DFT results

formula & case & functional & remark & effective electron correlation energy, U_eff, of the defect in charge state 0 [eV] \\
\hline
interstitial H near the Al2O3/GaN(0001) interface & 2.5 Å into the GaN from interface 1, the Ga face, (0001), of GaN against Al2O3, bonded to 1 N at charge +1, bonded to 2 Ga at charge -1 & HISS & one site in one model; its depth differs with its charge; the same calculation in HSE06 missed its lab check & -2.74 \\